Formula & Space group & Theory & Result \\
\hline
Rb3ThF7 & Cm & r²SCAN & net magnetic moment 0.00 μB/atom \\
MgHg3S4 & P-43m & r²SCAN & electronic permittivity by r2SCAN 7.18 \\